With MACE-MPA-0 (machine-learned potential), we obtain for ordered Ta1.5Nb0.5C in #8 an energy relative to the P2/m order of 1.768 meV/atom. With PBEsol, we obtain for InAlAsSb in #25 (same cell size and shape as InGaAsSb) a bulk modulus of 55 GPa. Calculations on InSbAl2As4 in #6 with PET-MAD-S 1.6 (machine-learned potential) yield a volume of 26.5 Å³ per atom. Calculations on Ge3Si2C3 in #38 with PBE yield a lattice constant a of 3.336 Å, a lattice constant b of 5.785 Å, a lattice constant c of 12.17 Å, a density of 4.384 g/cm³ and a mean distance to the nearest neighbour of 1.893 Å. With PBE, we obtain for Au4CoIn2Sn in Pmm2 a density of states within about 0.2 eV of the Fermi level of 0.843 states/eV per atom, a spin polarisation near the Fermi level of -62.48 % and a largest spin moment on one atom of 1.989 μB. With GW (G0W0@PBE), we obtain for CaCdZn2O4 in Amm2 (-1.5% biaxial strain in the (010) plane) a calculated band gap of 1.81 eV. With LDA, we obtain for MgSnN2 (magnesium tin nitride) in #160 (biaxially strained by +2% in the (11-20) plane) (remark: without LO-TO splitting) a highest zone-center phonon frequency of 652 cm⁻¹. With PBEsol, we obtain for Cs2PbSnCl6 in #83 ([110] axis strained uniaxially by -2%) a hole mass (harmonic mean over directions) of 0.172 m_e, an energy relative to the unstrained cell of 1.944 meV/atom and a uniaxial stress, positive in tension of -0.766 GPa.